Task: estimate the PBEsol result for indium(I) iodide in #63.
Answer: arithmetic mean of the Voigt and Reuss shear moduli 11.18 GPa and Hill-averaged Young's modulus 28.49 GPa